Relaxed structures from a DFT study of Si2Cl6 adsorbed on Si-terminated C54-TiSi2(111) precovered with 8.8 CH3 per nm²

They can include metastable forms and reference structures, such as a clean host or a free molecule. Learned potentials proposed many of the starting structures, and made any amorphous part.

A slab (C12Cl6H36Si50Ti24), relaxed in rev-vdW-DF2 with the first 30 atoms held:
128
Lattice="11.8869 0 0 -3.2621 11.4608 0 0 0 30" pbc="T T F"
Si 0.07 2.651 6
Si 6.014 2.651 6
Si 2.945 6.471 6
Si 8.889 6.471 6
Si -0.123 10.292 6
Si 5.82 10.292 6
Si 3.042 1.896 6.934
Si 8.986 1.896 6.934
Si -0.026 5.716 6.934
Si 5.917 5.716 6.934
Si 2.849 9.536 6.934
Si 8.792 9.536 6.934
Ti 5.072 0.384 7.256
Ti 11.016 0.384 7.256
Ti 2.004 4.204 7.256
Ti 7.947 4.204 7.256
Ti -1.065 8.024 7.256
Ti 4.879 8.024 7.256
Ti -0.968 3.448 8.19
Ti 4.975 3.448 8.19
Ti 1.907 7.269 8.19
Ti 7.85 7.269 8.19
Ti -1.162 11.089 8.19
Ti 4.782 11.089 8.19
Si 1.062 1.936 8.512
Si 7.005 1.936 8.512
Si 3.937 5.757 8.512
Si 9.88 5.757 8.512
Si 0.868 9.577 8.512
Si 6.812 9.577 8.512
Si 0.896 5.02 9.447
Si 6.839 5.022 9.447
Si 3.994 1.213 9.458
Si 9.938 1.213 9.458
Si -2.122 8.828 9.487
Si 3.823 8.827 9.487
Si 2.912 3.452 9.708
Si 8.856 3.452 9.707
Si 2.718 11.073 9.697
Si 8.66 11.075 9.695
Si -0.135 7.277 9.772
Si 5.808 7.278 9.776
Si 2.772 6.42 10.431
Si 8.716 6.423 10.43
Si -0.054 2.726 10.544
Si 5.89 2.726 10.539
Si -0.195 10.372 10.695
Si 5.748 10.373 10.697
Ti 1.952 1.217 11.067
Ti 7.895 1.218 11.067
Ti -1.039 5.026 11.121
Ti 4.905 5.024 11.123
Ti 1.784 8.72 11.177
Ti 7.726 8.722 11.184
Ti 4.939 0.401 11.895
Ti 10.883 0.405 11.893
Ti 1.864 4.192 11.887
Ti 7.81 4.195 11.884
Ti -1.046 8.129 11.98
Ti 4.899 8.129 11.987
Si -2.289 10.38 12.007
Si 3.657 10.379 12.014
Si 3.903 2.735 12.341
Si 9.849 2.737 12.343
Si 2.957 6.535 12.678
Si 8.9 6.536 12.677
Si 6.493 6.249 12.942
Si 0.547 6.251 12.94
Si 0.367 2.396 13.044
Si 6.309 2.404 13.034
Si 0.832 9.515 13.625
Si 6.771 9.517 13.64
H 8.761 0.295 13.94
H 4.589 0.687 13.936
H 10.511 0.687 13.946
H -1.656 8.25 13.911
H 4.28 8.263 13.925
H 2.838 0.302 13.964
C 3.35 3.473 14.07
C 9.297 3.48 14.071
H 2.422 4.093 14.078
H 8.367 4.098 14.074
C 0.574 11.357 14.174
C 6.494 11.359 14.179
C -0.884 8.936 14.35
C 5.069 8.919 14.379
H 4.143 4.116 14.478
H 10.087 4.128 14.473
H -1.432 9.835 14.646
H 4.535 9.816 14.712
H 3.147 2.636 14.756
H 9.096 2.647 14.762
C 0.326 5.997 14.848
C 6.282 5.987 14.85
C 0.442 2.125 14.968
C 6.393 2.125 14.954
H 2.48 8.079 15.017
H 8.441 8.112 15.041
H 6.901 1.165 15.146
H 0.659 4.986 15.124
H 6.618 4.976 15.12
H -0.741 6.081 15.113
H 5.217 6.07 15.123
C 1.955 9.038 15.1
C 7.904 9.065 15.117
H 0.93 1.159 15.179
H 2.699 9.832 15.238
H 8.639 9.871 15.245
H 5.354 8.343 15.271
H -0.605 8.391 15.264
H 0.691 11.285 15.269
H 6.587 11.296 15.277
H -0.566 2.096 15.407
H 5.39 2.069 15.401
H 1.011 2.911 15.482
H 6.952 2.915 15.475
H 0.89 6.709 15.463
H 6.853 6.697 15.463
H 1.333 9.019 16.011
H 7.283 9.047 16.028
Cl -1.272 10.741 17.495
Cl 3.32 2.341 17.795
Cl 3.15 11.351 17.881
Si 2.985 0.561 18.753
Si 1.776 11.067 19.372
Cl 1.518 9.062 19.694
Cl 1.841 0.879 20.42
Cl 5.711 0.505 21.084

A slab (C12Cl6H36Si50Ti24), relaxed in rev-vdW-DF2 with the first 30 atoms held:
128
Lattice="11.8869 0 0 -3.2621 11.4608 0 0 0 30" pbc="T T F"
Si 0.07 2.651 6
Si 6.014 2.651 6
Si 2.945 6.471 6
Si 8.889 6.471 6
Si -0.123 10.292 6
Si 5.82 10.292 6
Si 3.042 1.896 6.934
Si 8.986 1.896 6.934
Si -0.026 5.716 6.934
Si 5.917 5.716 6.934
Si 2.849 9.536 6.934
Si 8.792 9.536 6.934
Ti 5.072 0.384 7.256
Ti 11.016 0.384 7.256
Ti 2.004 4.204 7.256
Ti 7.947 4.204 7.256
Ti -1.065 8.024 7.256
Ti 4.879 8.024 7.256
Ti -0.968 3.448 8.19
Ti 4.975 3.448 8.19
Ti 1.907 7.269 8.19
Ti 7.85 7.269 8.19
Ti -1.162 11.089 8.19
Ti 4.782 11.089 8.19
Si 1.062 1.936 8.512
Si 7.005 1.936 8.512
Si 3.937 5.757 8.512
Si 9.88 5.757 8.512
Si 0.868 9.577 8.512
Si 6.812 9.577 8.512
Si 0.897 5.02 9.447
Si 6.839 5.019 9.447
Si 3.995 1.213 9.458
Si 9.939 1.211 9.458
Si -2.121 8.829 9.487
Si 3.822 8.828 9.487
Si 8.855 3.45 9.706
Si 2.912 3.452 9.708
Si 2.718 11.074 9.697
Si 8.661 11.075 9.696
Si -0.136 7.277 9.773
Si 5.808 7.278 9.773
Si 2.773 6.421 10.432
Si 8.713 6.421 10.426
Si -0.053 2.725 10.546
Si 5.89 2.726 10.544
Si -0.195 10.374 10.694
Si 5.749 10.37 10.698
Ti 1.953 1.218 11.066
Ti 7.897 1.216 11.065
Ti -1.042 5.025 11.114
Ti 4.906 5.027 11.122
Ti 1.782 8.721 11.179
Ti 7.728 8.719 11.184
Ti 4.94 0.401 11.895
Ti 10.883 0.403 11.893
Ti 1.863 4.189 11.888
Ti 7.813 4.187 11.887
Ti -1.042 8.136 11.98
Ti 4.897 8.126 11.985
Si -2.289 10.38 12.01
Si 3.657 10.377 12.013
Si 3.911 2.738 12.342
Si 9.859 2.738 12.341
Si 2.952 6.536 12.68
Si 8.918 6.528 12.671
Si 0.543 6.247 12.933
Si 6.511 6.257 12.922
Si 0.375 2.386 13.049
Si 6.316 2.391 13.047
Si 0.827 9.522 13.628
Si 6.772 9.52 13.633
H 2.824 0.303 13.943
H 8.738 0.283 13.937
H 4.574 0.691 13.946
H 10.481 0.697 13.94
H 4.281 8.248 13.915
H -1.661 8.263 13.918
C 3.363 3.487 14.07
C 9.303 3.475 14.07
H 2.43 4.1 14.078
H 8.373 4.09 14.077
C 0.556 11.362 14.175
C 6.475 11.358 14.173
C -0.878 8.931 14.366
C 5.077 8.897 14.368
H 4.157 4.139 14.458
H 10.093 4.121 14.475
H -1.417 9.828 14.688
H 4.546 9.785 14.725
H 9.105 2.639 14.758
H 3.172 2.658 14.769
C 0.3 5.997 14.838
C 6.322 5.99 14.83
C 0.454 2.11 14.972
C 6.389 2.109 14.971
H 2.483 8.1 15.026
H 8.445 8.126 15.04
H 0.651 4.996 15.128
H 6.635 4.968 15.089
H -0.773 6.062 15.082
H 5.265 6.096 15.117
C 1.961 9.062 15.098
C 7.904 9.077 15.113
H 0.931 1.139 15.181
H 6.836 1.122 15.178
H 5.376 8.307 15.246
H 2.708 9.856 15.216
H 8.635 9.886 15.243
H -0.592 8.366 15.266
H 0.653 11.291 15.273
H 6.572 11.293 15.271
H -0.554 2.093 15.413
H 5.383 2.123 15.414
H 6.916 6.682 15.441
H 1.032 2.892 15.485
H 6.993 2.871 15.484
H 0.839 6.725 15.456
H 1.347 9.059 16.014
H 7.28 9.056 16.021
Cl 3.234 5.692 17.027
Cl 4.414 9.906 17.876
Cl 6.496 7.39 18.598
Si 2.99 6.699 18.793
Cl 1.172 7.644 18.806
Si 4.709 8.271 19.076
Cl 3.075 5.36 20.34
Cl 4.738 8.878 21.032

A slab (C12Cl6H36Si50Ti24), relaxed in rev-vdW-DF2 with the first 30 atoms held:
128
Lattice="11.8869 0 0 -3.2621 11.4608 0 0 0 30" pbc="T T F"
Si 0.07 2.651 6
Si 6.014 2.651 6
Si 2.945 6.471 6
Si 8.889 6.471 6
Si -0.123 10.292 6
Si 5.82 10.292 6
Si 3.042 1.896 6.934
Si 8.986 1.896 6.934
Si -0.026 5.716 6.934
Si 5.917 5.716 6.934
Si 2.849 9.536 6.934
Si 8.792 9.536 6.934
Ti 5.072 0.384 7.256
Ti 11.016 0.384 7.256
Ti 2.004 4.204 7.256
Ti 7.947 4.204 7.256
Ti -1.065 8.024 7.256
Ti 4.879 8.024 7.256
Ti -0.968 3.448 8.19
Ti 4.975 3.448 8.19
Ti 1.907 7.269 8.19
Ti 7.85 7.269 8.19
Ti -1.162 11.089 8.19
Ti 4.782 11.089 8.19
Si 1.062 1.936 8.512
Si 7.005 1.936 8.512
Si 3.937 5.757 8.512
Si 9.88 5.757 8.512
Si 0.868 9.577 8.512
Si 6.812 9.577 8.512
Si 0.895 5.02 9.447
Si 6.84 5.021 9.447
Si 3.995 1.212 9.457
Si 9.939 1.213 9.457
Si -2.122 8.827 9.487
Si 3.822 8.828 9.487
Si 2.912 3.451 9.706
Si 8.856 3.452 9.708
Si 2.718 11.073 9.696
Si 8.661 11.074 9.696
Si -0.135 7.277 9.775
Si 5.807 7.278 9.775
Si 2.769 6.42 10.43
Si 8.715 6.42 10.431
Si -0.055 2.726 10.543
Si 5.892 2.729 10.543
Si -0.196 10.372 10.695
Si 5.75 10.374 10.697
Ti 1.951 1.216 11.064
Ti 7.897 1.218 11.065
Ti -1.039 5.026 11.123
Ti 4.904 5.028 11.118
Ti 1.785 8.723 11.181
Ti 7.726 8.72 11.181
Ti 4.938 0.399 11.895
Ti 10.886 0.405 11.893
Ti 1.866 4.193 11.885
Ti 7.809 4.191 11.887
Ti -1.042 8.129 11.984
Ti 4.901 8.131 11.988
Si -2.288 10.377 12.009
Si 3.659 10.382 12.012
Si 3.911 2.736 12.32
Si 9.85 2.736 12.347
Si 2.955 6.541 12.676
Si 8.9 6.535 12.678
Si 0.549 6.249 12.944
Si 6.49 6.245 12.942
Si 0.37 2.399 13.044
Si 6.318 2.388 13.039
Si 0.832 9.529 13.634
Si 6.768 9.512 13.635
H 2.807 0.298 13.948
H 8.778 0.302 13.946
H 4.55 0.71 13.931
H -1.647 8.244 13.918
H 4.274 8.265 13.922
H 10.533 0.672 13.953
C 3.352 3.48 14.042
C 9.299 3.479 14.075
H 2.421 4.098 14.053
H 8.367 4.093 14.081
C 0.546 11.371 14.172
C 6.505 11.353 14.182
C -0.875 8.929 14.36
C 5.066 8.918 14.375
H 4.143 4.123 14.451
H 10.088 4.129 14.476
H 3.149 2.643 14.725
H -1.427 9.825 14.663
H 4.536 9.815 14.713
H 9.103 2.646 14.768
C 6.272 5.975 14.849
C 0.343 5.997 14.855
C 0.451 2.129 14.967
C 6.389 2.104 14.959
H 2.49 8.125 15.05
H 8.433 8.09 15.021
H 0.685 4.989 15.131
H 6.583 4.954 15.111
H -0.722 6.076 15.13
H 5.208 6.08 15.121
C 7.902 9.046 15.104
C 1.957 9.08 15.119
H 6.856 1.126 15.164
H 0.929 1.159 15.177
H 8.641 9.847 15.23
H 5.354 8.339 15.265
H -0.592 8.379 15.27
H 2.693 9.884 15.25
H 0.657 11.309 15.269
H 6.597 11.284 15.28
H -0.555 2.111 15.413
H 5.381 2.091 15.395
H 1.03 2.911 15.479
H 6.971 2.877 15.481
H 0.909 6.715 15.462
H 6.858 6.667 15.469
H 7.288 9.029 16.02
H 1.33 9.067 16.026
Cl -1.517 10.703 17.478
Cl 3.602 3.331 17.584
Cl 5.32 0.549 18.307
Cl 0.211 1.829 18.943
Si 3.813 1.797 18.923
Si 1.819 0.567 19.043
Cl 4.263 2.566 20.766
Cl -1.492 10.98 20.801

A slab (C12Cl6H36Si50Ti24), relaxed in rev-vdW-DF2 with the first 30 atoms held:
128
Lattice="11.8869 0 0 -3.2621 11.4608 0 0 0 30" pbc="T T F"
Si 0.07 2.651 6
Si 6.014 2.651 6
Si 2.945 6.471 6
Si 8.889 6.471 6
Si -0.123 10.292 6
Si 5.82 10.292 6
Si 3.042 1.896 6.934
Si 8.986 1.896 6.934
Si -0.026 5.716 6.934
Si 5.917 5.716 6.934
Si 2.849 9.536 6.934
Si 8.792 9.536 6.934
Ti 5.072 0.384 7.256
Ti 11.016 0.384 7.256
Ti 2.004 4.204 7.256
Ti 7.947 4.204 7.256
Ti -1.065 8.024 7.256
Ti 4.879 8.024 7.256
Ti -0.968 3.448 8.19
Ti 4.975 3.448 8.19
Ti 1.907 7.269 8.19
Ti 7.85 7.269 8.19
Ti -1.162 11.089 8.19
Ti 4.782 11.089 8.19
Si 1.062 1.936 8.512
Si 7.005 1.936 8.512
Si 3.937 5.757 8.512
Si 9.88 5.757 8.512
Si 0.868 9.577 8.512
Si 6.812 9.577 8.512
Si 0.894 5.023 9.446
Si 6.837 5.023 9.445
Si 3.984 1.222 9.452
Si 9.926 1.223 9.453
Si -2.124 8.824 9.486
Si 3.821 8.825 9.487
Si 2.913 3.456 9.707
Si 8.857 3.457 9.71
Si 2.707 11.087 9.685
Si 8.648 11.088 9.683
Si -0.134 7.276 9.777
Si 5.81 7.277 9.778
Si 2.774 6.412 10.434
Si 8.718 6.411 10.434
Si -0.058 2.72 10.529
Si 5.887 2.722 10.531
Si -0.168 10.376 10.704
Si 5.777 10.377 10.71
Ti 1.944 1.222 11.071
Ti 7.889 1.222 11.073
Ti -1.03 5.021 11.138
Ti 4.913 5.022 11.131
Ti 1.787 8.703 11.191
Ti 7.729 8.701 11.196
Ti 4.944 0.429 11.893
Ti 10.893 0.435 11.89
Ti 1.865 4.209 11.877
Ti 7.803 4.207 11.879
Si -2.284 10.374 11.937
Si 3.66 10.377 11.944
Ti -1.039 8.114 11.986
Ti 4.907 8.118 11.989
Si 3.88 2.742 12.351
Si 9.812 2.736 12.363
Si 2.989 6.523 12.682
Si 8.928 6.519 12.682
Si 0.565 6.257 12.949
Si 6.502 6.251 12.949
Si 0.316 2.474 13.029
Si 6.268 2.458 13.034
H 3.399 0.427 13.605
H 9.399 0.422 13.627
Si 0.861 9.389 13.685
Si 6.816 9.374 13.706
H -1.692 8.336 13.946
H 4.255 8.353 13.96
H 5.145 0.226 14.119
H 11.141 0.186 14.136
C 3.265 3.459 14.065
C 9.21 3.462 14.079
H 2.331 4.073 14.052
H 8.276 4.076 14.064
C 0.861 11.248 14.155
C 6.849 11.231 14.18
C -0.951 9.085 14.329
C 5.002 9.092 14.35
H -1.478 10.046 14.416
H 4.486 10.059 14.43
H 4.034 4.102 14.512
H 9.982 4.109 14.513
H 3.043 2.617 14.737
H 8.992 2.625 14.76
C 0.357 6.002 14.859
C 6.285 5.985 14.857
C 0.379 2.286 14.961
C 6.331 2.252 14.966
H 5.609 5.125 14.976
H -0.362 5.179 14.989
H 2.383 7.82 15.078
H 8.332 7.786 15.093
H 1.033 1.435 15.215
H 6.956 1.377 15.215
C 1.91 8.805 15.181
C 7.859 8.77 15.2
H 0.57 11.337 15.213
H 6.557 11.337 15.238
H 1.3 5.705 15.343
H 5.328 2.078 15.378
H 11.269 2.08 15.375
H 7.235 5.737 15.354
H 5.834 6.831 15.39
H -0.04 6.87 15.4
H -0.785 8.714 15.355
H 5.157 8.719 15.376
H 2.695 9.547 15.372
H 8.645 9.509 15.4
H 6.759 3.132 15.465
H 0.78 3.182 15.454
H 7.208 8.742 16.089
H 1.262 8.786 16.073
Cl -1.413 11.053 17.529
Cl 3.134 2.678 17.775
Cl 5.134 0.005 18.008
Si 3.277 0.749 18.447
Si 2.938 0.684 20.759
Cl 1.096 1.461 21.195
Cl -0.228 10.2 21.392
Cl 4.391 1.786 21.688

A slab (C12Cl6H36Si50Ti24), relaxed in rev-vdW-DF2 with the first 30 atoms held:
128
Lattice="11.8869 0 0 -3.2621 11.4608 0 0 0 30" pbc="T T F"
Si 0.07 2.651 6
Si 6.014 2.651 6
Si 2.945 6.471 6
Si 8.889 6.471 6
Si -0.123 10.292 6
Si 5.82 10.292 6
Si 3.042 1.896 6.934
Si 8.986 1.896 6.934
Si -0.026 5.716 6.934
Si 5.917 5.716 6.934
Si 2.849 9.536 6.934
Si 8.792 9.536 6.934
Ti 5.072 0.384 7.256
Ti 11.016 0.384 7.256
Ti 2.004 4.204 7.256
Ti 7.947 4.204 7.256
Ti -1.065 8.024 7.256
Ti 4.879 8.024 7.256
Ti -0.968 3.448 8.19
Ti 4.975 3.448 8.19
Ti 1.907 7.269 8.19
Ti 7.85 7.269 8.19
Ti -1.162 11.089 8.19
Ti 4.782 11.089 8.19
Si 1.062 1.936 8.512
Si 7.005 1.936 8.512
Si 3.937 5.757 8.512
Si 9.88 5.757 8.512
Si 0.868 9.577 8.512
Si 6.812 9.577 8.512
Si 0.899 5.022 9.449
Si 6.837 5.02 9.445
Si 3.991 1.216 9.457
Si 9.937 1.213 9.458
Si -2.121 8.83 9.488
Si 3.82 8.825 9.485
Si 8.857 3.449 9.708
Si 2.913 3.455 9.709
Si 2.711 11.079 9.687
Si 8.661 11.078 9.698
Si -0.136 7.275 9.773
Si 5.808 7.278 9.774
Si 2.781 6.424 10.44
Si 8.706 6.415 10.419
Si -0.055 2.724 10.541
Si 5.892 2.729 10.54
Si -0.193 10.376 10.693
Si 5.759 10.37 10.702
Ti 1.949 1.218 11.069
Ti 7.895 1.216 11.068
Ti -1.042 5.021 11.117
Ti 4.912 5.03 11.128
Ti 1.78 8.72 11.186
Ti 7.73 8.711 11.19
Ti 4.941 0.407 11.891
Ti 10.888 0.402 11.902
Ti 1.863 4.197 11.885
Ti 7.813 4.197 11.885
Ti -1.035 8.14 11.979
Ti 4.887 8.118 11.98
Si -2.287 10.376 12.003
Si 3.652 10.379 11.976
Si 3.902 2.733 12.325
Si 9.841 2.731 12.357
Si 2.955 6.535 12.693
Si 8.93 6.527 12.657
Si 0.541 6.25 12.935
Si 6.517 6.274 12.932
Si 0.36 2.415 13.043
Si 6.306 2.407 13.036
Si 0.824 9.514 13.65
Si 6.781 9.493 13.646
H -1.669 8.269 13.916
H 4.289 8.28 13.94
H 2.851 0.315 13.95
H 8.912 0.354 13.96
H 10.696 0.598 14.002
H 4.611 0.669 13.957
C 3.336 3.483 14.04
H 2.399 4.093 14.049
C 9.278 3.482 14.078
H 8.346 4.098 14.077
C 6.606 11.338 14.209
C 0.575 11.358 14.19
C 5.008 9.052 14.323
H 4.114 4.143 14.445
C -0.903 8.955 14.365
H 10.068 4.13 14.481
H 4.436 9.975 14.464
H -1.454 9.86 14.646
H 3.142 2.652 14.735
H 9.074 2.653 14.773
C 0.279 6.006 14.838
C 6.355 6.001 14.845
C 0.446 2.164 14.972
C 6.385 2.171 14.963
H 5.884 5.015 14.981
H 8.384 7.968 14.989
H 2.472 8.071 15.031
H 0.633 5.01 15.138
H -0.799 6.064 15.065
C 7.863 8.924 15.122
C 1.941 9.025 15.13
H 0.934 1.2 15.194
H 6.953 1.252 15.189
H 7.333 5.97 15.349
H -0.643 8.415 15.288
H 5.228 8.651 15.327
H 8.61 9.7 15.333
H 2.68 9.819 15.296
H 0.665 11.295 15.289
H 6.668 11.256 15.308
H -0.559 2.145 15.417
H 5.382 2.06 15.399
H 5.726 6.736 15.364
H 1.021 2.956 15.471
H 6.881 3.013 15.465
H 0.8 6.743 15.46
H 7.22 8.842 16.013
H 1.309 8.982 16.033
Cl 3.195 5.66 17.006
Cl 3.327 2.378 17.705
Si 3.937 4.248 18.291
Cl 5.981 4.329 18.308
Cl 1.047 4.569 20.362
Si 3.091 4.672 20.428
Cl 3.666 6.544 21.027
Cl 3.809 3.278 21.745
